Within PBEsol on r²SCAN geometries, the model's 10 Ru atoms bonded to nine Ru and one Al in the electrode in a stack of Ru(0001)/amorphous Al2O3/Ru(0001) stack (remark: atoms' shifts narrowly missed their lab check; one small model of the interface; the stack has a lower, rebuilt form) is found to have a mean ΔEB(Ru 3d) (initial state, relative to the electrode-interior mean) of -0.33 eV, a min. initial-state Ru 3d BE shift vs. the mean BE inside the electrode of -0.42 eV and a highest initial-state Ru 3d chemical shift referenced to the mean peak position inside the electrode of -0.22 eV.